According to PBEsol on HSE06 geometries, a vacancy of As in zinc-blende GaAs (F-43m) (charge 0, spin 1/2, about Cs symmetry, nucleus: As with 4 Ga at 2.45 to 2.46 Å, 6.28 Å from the atom with the most spin, mean of 2 alike) (remark: this charge is never the stable one; rough, as it's sensitive to the k-mesh) has an arsenic-75 quadrupolar coupling constant CQ of 9.09 MHz.